Computed values

With r²SCAN, we obtain for Mg on Si's site in 3C-SiC (F-43m) (net spin 1 μB at charge -1 and 0 μB at charge -2) (remark: from an extrapolated curve; such values missed their lab check) an E_rel (q = -1, from the q = -2 geometry) of 0.32 eV and a Huang–Rhys factor in charge state -1, starting from the geometry of charge state -2 of 4.7.